Crystal; Symmetry; Case; Method; Atomic volume [Å3/atom]
orthorhombic RuMnPtNi; Pmmm, #47; -; SevenNet-0 (machine-learned potential); 13.2
monoclinic Al3B5As8; Cm, #8; -1% biaxial strain in the (010) plane; DFT-LDA; 16.7